Simulation summary

Q: What does LAK on r2SCAN geometries give for a Ga atom (bonded to 4 O; 2.59 Å from the defect) at interstitial H (charge -1; as H on metal; nearest metals Ga at 1.6 Å, Zn at 2.1 Å, Ga at 2.6 Å, Zn at 2.7 Å and Ga at 3.1 Å) in amorphous indium gallium zinc oxide with an atomic ratio of In:Ga:Zn = 1:1:2 (remark: such values missed their lab check; a learned potential made the glass; usually not the lowest form at this charge)?
A: The quadrupole coupling C_Q of ⁷¹Ga is 25.5 MHz.

Task: estimate the transition-state theory on ωB97M-V//r2SCAN+rVV10 result for the reaction GeH4(g) + Cl* → H* + GeH3Cl(g) (exchange with a surface group; the two bonds swap partners) at a surface Si atom on Cl-terminated Si(001)-(2×1) under −1.5% biaxial strain (2.29 nm² cell) (remark: not checked against measurements).
Answer: log10 of the rate of crossing the barrier in s⁻¹ (from the gas at 1 Torr, per free site, 400 °C) -9.4, log10 of the rate of crossing the barrier in s⁻¹ (from the gas at 1 Torr, per free site, 600 °C) -6.5, log10 of the rate of crossing the barrier in s⁻¹ (from the gas at 1 Torr, per free site, 800 °C) -4.6 and log10 of the rate of crossing the barrier in s⁻¹ (from the gas at 1 Torr, per free site, 1000 °C) -3.3

Q: What does LDA give for polar orthorhombic HfO2 (space group Pca2_1) with 6.25% of the cations replaced by Si and 6.25% by Ce (stress-free, one quasi-random Hf28Si2Ce2O64 cell) (remark: not checked against measurements)?
A: The Hill bulk modulus is 196 GPa and the Hill shear modulus is 92 GPa.

Q: What does LAK on r2SCAN geometries give for an O atom (bonded to 3 In; 1.77 Å from the defect) at interstitial H (charge -1; as a hydroxyl; nearest metals Ga at 2.4 Å, In at 2.5 Å, In at 2.8 Å, In at 3.2 Å and Zn at 3.3 Å) in a-InGaZnO4 obtained at a quenching rate of 3 K ps⁻¹ (remark: such values missed their lab check; a learned potential made the glass; it may ionize in a larger cell; metals trap two of the electrons, and in HSE06 such forms are almost never as stable as charge +1; includes a lasting rearrangement of the glass; the sign means little, as η is near 1)?
A: The quadrupole coupling C_Q of ¹⁷O is 3.96 MHz.

Task: estimate the r²SCAN result for a •Si≡O_3 centre near the Si(001)/SiO2 interface (model 4) (3.3 Å into the amorphous SiO2 from interface 1, Fermi level at the VBM of Si, against H2 molecules) (remark: one site in one model; not checked against measurements).
Answer: formation energy from the H-passivated site (charge 0) 1.91 eV

Q: What does r²SCAN give for an In atom (bonded to 5 O at 2.05 to 2.57 Å) in a-In-Zn-O (cation ratio In:Zn = 1:1) (defect-free, quenched sample 2) (remark: such values missed their lab check, which had only other elements; a learned potential made the glass)?
A: The quadrupole coupling C_Q of ¹¹⁵In is 232 MHz and the field-gradient asymmetry η is 0.85.

Task: estimate the r2SCAN+rVV10 with PBEsol's Born charges and ε∞ result for CaZrO3 in its perovskite form ((110) film at -2% biaxial strain, space group Pnma, pseudocubic axes a ≤ b, single domain at 0 K and fixed strain) (remark: not checked against measurements).
Answer: lowest principal static permittivity 28.0, middle principal static permittivity 29.3 and highest principal static permittivity 35.1

Q: What does RPBE give for Ru on Al's site in θ-CuAl2 (space group I4/mcm) (remark: not checked against measurements)?
A: The lowest principal value of the elastic dipole (positive if it expands the crystal) is -8.3 eV, the middle principal value of the elastic dipole (positive if it expands the crystal) is -1.5 eV and the highest principal value of the elastic dipole (positive if it expands the crystal) is -0.7 eV.